| formula | symmetry | system | method | remark | result |
|---|---|---|---|---|---|
| HfAg3F7 | Cm | p-type conduction | HSE06 with spin–orbit coupling | The holes are so heavy that they may hop rather than move in bands, which the calculation assumes | thermopower S with 1e+18 carriers/cm³ at room temperature 816 μV K⁻¹; thermopower S with 1e+19 carriers/cm³ at room temperature 617 μV K⁻¹; thermopower S with 1e+20 carriers/cm³ at room temperature 419 μV K⁻¹; thermopower S with 1e+21 carriers/cm³ at room temperature 220 μV K⁻¹ |
| MoMg2O4 | P4_122 | - | r²SCAN+U | - | dNN(Mg–O) 1.99 Å; dNN(Mo–O) 1.99 Å |
| AlSiO3(OH) | P21/c | - | r²SCAN | - | Si rms displacement from equilibrium along a, ⟨u_a²⟩^(1/2), at 298 K 0.058 Å; u_rms(Si) along b at 298 K 0.058 Å; rms vibrational amplitude of silicon in the c direction at 298 K 0.049 Å; O rms displacement from equilibrium along a, ⟨u_a²⟩^(1/2), at 298 K 0.063 Å; u_rms(O) along b at 298 K 0.062 Å; rms vibrational amplitude of oxygen in the c direction at 298 K 0.056 Å |
| TaY3O7 | Cmcm | p-type conduction | r²SCAN with spin–orbit coupling | - | thermopower S with 1e+18 carriers/cm³ at 600 K 686 μV K⁻¹; thermopower S with 1e+19 carriers/cm³ at 600 K 488 μV K⁻¹; thermopower S with 1e+20 carriers/cm³ at 600 K 294 μV K⁻¹; thermopower S with 1e+21 carriers/cm³ at 600 K 129 μV K⁻¹ |
| Sn3O4 | P21/c | electrons | r²SCAN with spin–orbit coupling | - | thermopower S with 1e+18 carriers/cm³ at 600 K -582 μV K⁻¹; thermopower S with 1e+19 carriers/cm³ at 600 K -385 μV K⁻¹; thermopower S with 1e+20 carriers/cm³ at 600 K -194 μV K⁻¹; thermopower S with 1e+21 carriers/cm³ at 600 K -53 μV K⁻¹ |
| IrAlScO6 | P-31c | at a temperature of 600 K | r²SCAN | - | 50% thermal conductivity accumulation frequency 74 1/cm; 90% thermal conductivity accumulation frequency 202 1/cm |
| Sr3Al2Sn2 | Immm | holes | HSE06 with spin–orbit coupling | - | thermopower S with 1e+18 carriers/cm³ at room temperature -2 μV K⁻¹; thermopower S with 1e+19 carriers/cm³ at room temperature -2 μV K⁻¹; thermopower S with 1e+20 carriers/cm³ at room temperature -2 μV K⁻¹; thermopower S with 1e+21 carriers/cm³ at room temperature -6 μV K⁻¹ |
| BaAgAuS2 | Cmme | - | r²SCAN | - | effective longitudinal optical phonon frequency 20 meV |